formula	space group	system	method	remark	result	experiment
trigonal NbWSSe3	P3m1, trigonal	substitutional vanadium impurity at the tungsten site, sublattice concentration 1/4	r²SCAN+D3(BJ)	doubtful	average DOS within approximately ±0.4 eV of the Fermi level 0.466 states/eV per atom	-
trigonal HfZr3P4I4	P3m1, trigonal	-	MACE-MPA-0+D3(BJ) (machine-learned potential)	-	formation enthalpy -0.93 eV/atom	-
rhombohedral Bi2Te3 (bismuth telluride)	R-3m, rhombohedral	sheet, 1-layer	HSE06@PBE	-	electron affinity 4.12 eV	Bi2Te3 (R-3m): electron affinity 5.2 eV
Sc4AlN5	Immm	(010) surface, 6.7 Å film	HSE03	-	calculated minimum direct energy gap 1.337 eV	-
orthorhombic BAl2P2As	Imm2, orthorhombic	(100) slab, 3.7 Å slab	PBE	-	electron affinity 3.83 eV	-
Nb2V2CN3	Imm2	-	r2SCAN	doubtful	average DOS within approximately ±0.4 eV of the Fermi level 0.423 states/eV per atom	-
trigonal MgZn2S2Se	P3m1, trigonal	(11-20) slab, 7.8 Å slab	PBE0@PBE	-	electron affinity 2.86 eV	-
monoclinic Ga5As4Sb	Cm, monoclinic	-	PET-MAD-S 1.6 (machine-learned potential)	-	average volume per atom 23.9 Å³/atom	-